Computed values

The fluorine–hafnium complex (FO–HfAl) in θ-aluminum oxide (charge -1, spin 1/2, on the O site with 3 Al at a mean 1.83 Å and the Al site with 6 O at a mean 1.93 Å, about C1 symmetry, nucleus: O with 3 Al at 1.76 to 1.81 Å, 3.26 Å from the atom with the most spin) was studied in r²SCAN on HSE06 geometries, where its electric quadrupole interaction constant eQV_zz/h of O-17 equals 3.37 MHz and its Voronoi spin population of the atom equals 0.049 electrons. The niobium–tin complex (NbHf–SnHf) in m-hafnia (charge -2, spin 1/2, about C1 symmetry, nucleus: O with 3 Hf at 2.07 to 2.32 Å and 1 Nb at 2.27 Å, 2.27 Å from the atom with the most spin) was studied in DD-PBE0 on HSE06 geometries (remark: the sign means little, as η is near 1), where its electric quadrupole interaction constant eQV_zz/h of O-17 equals -1.21 MHz.